According to HSE06, the Li–Zn complex (Li_i–Zn_Ga) in monoclinic Ga2O3 (charge +2, spin 1, on the Ga site with 4 O at a mean 1.84 Å, about Cs symmetry, nucleus: Li with 4 O at 1.87 to 1.97 Å, 1 Zn at 2.50 Å and 1 Ga at 2.51 Å, part of the defect, 1.89 Å from the atom with the most spin) has a ⁷Li principal hyperfine coupling constant of smallest magnitude of -1.59 MHz, an intermediate-magnitude principal value of the ⁷Li hyperfine tensor of 3.92 MHz and an A(⁷Li) principal value (largest in magnitude) of -4.21 MHz.
At the HSE06 level, the Li–N complex (Li_i–N_O) in wurtzite ZnO (P6_3mc) (charge +1, spin 1/2, about Cs symmetry, nucleus: Li with 3 O at 1.92 to 1.94 Å and 6 Zn at 2.38 to 2.48 Å, part of the defect, 2.45 Å from the atom with the most spin) shows a ⁷Li principal hyperfine coupling constant of smallest magnitude of 1.14 MHz, an intermediate-magnitude principal value of the ⁷Li hyperfine tensor of -3.40 MHz and an A(⁷Li) principal value (largest in magnitude) of -3.43 MHz.
According to HSE06, Sr on Hf's site next to interstitial Li in monoclinic HfO2 (P21/c) (charge 0, spin 1/2, about C1 symmetry, nucleus: Li with 4 O at 1.83 to 2.01 Å and 3 Hf at 2.57 to 2.76 Å, part of the defect, 2.79 Å from the atom with the most spin) (remark: this charge is never the stable one) has a ⁷Li principal hyperfine coupling constant of smallest magnitude of 1.41 MHz, an intermediate-magnitude principal value of the ⁷Li hyperfine tensor of -2.90 MHz and an A(⁷Li) principal value (largest in magnitude) of -4.11 MHz.
At the HSE06 level, the Mg–Li complex (Mg_Zn–Li_Zn) in InGaZnO4 (P2/m) (Ga and Zn ordered in rows, charge +1, spin 1, about Cs symmetry, nucleus: Li with 4 O at 1.92 to 1.99 Å, part of the defect, 1.99 Å from the atom with the most spin) shows a ⁷Li principal hyperfine coupling constant of smallest magnitude of -0.80 MHz, an intermediate-magnitude principal value of the ⁷Li hyperfine tensor of -3.62 MHz and an A(⁷Li) principal value (largest in magnitude) of -5.54 MHz.